Mg2SeTe (P4/mmm); HSE06; volume per atom: 23 A^3/atom
BaSnO3 (R-3c); r2SCAN; ΔE_f: -2.5 eV per atom
Ca2ThTe3S (Amm2); PBEsol; bulk modulus B_0: 31 GPa
LiAgTe (F-43m); PBEsol; a: 6.424 Å; density ρ: 6.073 g/cm^3; average nearest-neighbor distance ⟨d_NN⟩: 2.782 Å